Simulation summary

| Compound | Symmetry | System | Theory | Result |
|---|---|---|---|---|
| ScAlNb2O8 | C222 | +3.6% biaxial strain in the (010) plane | GGA-PBEsol | total energy per atom referenced to zero strain 29.76 meV per atom; avg. in-plane stress (+ = tension) 10.91 GPa |
| InTeI | - | sheet, +0.75% uniaxial strain along a shortest lattice vector | GGA-PBE | total energy per atom referenced to zero strain 0.201 meV per atom; in-plane uniaxial stress (+ tensile, − compressive) 0.160 N/m |
| Al<sub>3</sub>P<sub>2</sub>As | P3m1, trigonal | [1-100]–[11-20] shear strain: +2.25% | GFN1-xTB (tight binding) | total energy per atom referenced to zero strain 1.299 meV per atom; τ<sub>shear</sub> 0.862 GPa |
| Na2CaSnO4 | C2/m | biaxially strained by +0.8% in the (010) plane | GGA-PBEsol | total energy per atom referenced to zero strain 0.705 meV per atom; avg. in-plane stress (+ = tension) 1.273 GPa |
| GeSiN<sub>2</sub>O | Cc, monoclinic | +3% equibiaxial strain in (010), other strain components zero | PET-OMAD-S (machine-learned potential) | total energy per atom referenced to zero strain 20.42 meV per atom; avg. in-plane stress (+ = tension) 8.291 GPa |
| Al<sub>6</sub>P<sub>3</sub>As<sub>2</sub>Sb | C2, monoclinic | [010]–[001] shear strain: +2.4% | MACE-MPA-0 (machine-learned potential) | total energy per atom referenced to zero strain 2.128 meV per atom; τ<sub>shear</sub> 1.246 GPa |
| Mg7SeTe6 | R-3m | +2.4% biaxial strain in the (0001) plane | PET-OMat-S+D3(BJ) (machine-learned potential) | total energy per atom referenced to zero strain 9.062 meV per atom; avg. in-plane stress (+ = tension) 2.411 GPa |
| SnSSe | - | sheet, +1.2% biaxial strain in its plane | SCAN | total energy per atom referenced to zero strain 3.289 meV per atom; mean in-plane 2D stress (positive = tensile) 1.102 N/m |
| AlNiFeRu | F-43m, cubic | uniaxial strain ∥ [111]: -0.8% | MACE-MPA-0 (machine-learned potential) | total energy per atom referenced to zero strain 0.759 meV per atom; axial stress under uniaxial loading (tensile positive) -2.388 GPa |
| MoWO<sub>6</sub> | Pmm2, orthorhombic | uniaxial strain ∥ [100]: -1.5% | PET-OMat-S (machine-learned potential) | total energy per atom referenced to zero strain 4.683 meV per atom; axial stress under uniaxial loading (tensile positive) -6.922 GPa |
| Al<sub>2</sub>GaInN<sub>4</sub> | I-42m, tetragonal | [100]–[001] shear strain: +2.25% | PBE+D3(BJ) | total energy per atom referenced to zero strain 2.567 meV per atom; τ<sub>shear</sub> 3.056 GPa |
| Bi<sub>2</sub>Mg<sub>2</sub>Ba | P-3m1, trigonal | uniaxial strain ∥ [0001]: +2.4% | DFT-LDA | total energy per atom referenced to zero strain 3.103 meV per atom; axial stress under uniaxial loading (tensile positive) 1.292 GPa |
| SnGe | R-3m, rhombohedral | +1% isotropic strain within the (0001) plane | GFN1-xTB (tight binding) | total energy per atom referenced to zero strain 1.570 meV per atom; avg. in-plane stress (+ = tension) 0.773 GPa |
| rhombohedral aluminium carbide | - | uniaxial strain ∥ [0001]: -2% | GGA-PBE | total energy per atom referenced to zero strain 5.349 meV per atom; axial stress under uniaxial loading (tensile positive) -7.296 GPa |
| ZrSe<sub>3</sub> (zirconium triselenide) | P2<sub>1</sub>/m, monoclinic | uniaxial strain ∥ [100]: +1.5% | r2SCAN+D3(BJ) | total energy per atom referenced to zero strain 1.408 meV per atom; axial stress under uniaxial loading (tensile positive) 1.296 GPa |
| ZnSiO<sub>3</sub> (zinc metasilicate) | C2/m, monoclinic | uniaxial strain ∥ [010]: +2% | GGA-PBE | total energy per atom referenced to zero strain 3.086 meV per atom; axial stress under uniaxial loading (tensile positive) 5.171 GPa |